GaSi in C2221 by r²SCAN => volume 20.1 Å³/atom
Nb6Pd7Zn16 in Fm-3m by the learned potential PET-MAD, at its own relaxed structure and not DFT's => volume in a learned potential, at its own relaxed structure 15.17 Å³ per atom, formation energy in a learned potential, at its own relaxed structures -0.296 eV per atom, energy above rivals in a learned potential, at its own relaxed structures 116 meV per atom